Ir (Fm-3m), C-F pair (interstitial C and F off-centre on a vacant Ir site), 108-site supercell, 1.36 Å apart, sharing 4 host neighbours, C beside 4 Ir, F beside 12 Ir by r2SCAN meta-GGA => off-centre shift of fluorine relative to its lattice site 0.17 angstrom